[r²SCAN+rVV10] Ba2P7Cl in P21/m, at 300 K: size of cubic forces relative to harmonic forces in per cent for classical thermal motion = 17, Γ_4ph as a percentage of Γ_total for heat-carrying phonons = 27, percentage of lattice thermal conductivity from wave-like tunnelling = 25
[r²SCAN+U] tetragonal BiNiIrO₆ in P4₂nm, temperature: 600 K: median phonon MFP for thermal transport = 31 nm, thermal-conductivity-weighted median phonon group velocity = 2.9 km/s, thermal-conductivity-weighted median phonon lifetime = 8.4 ps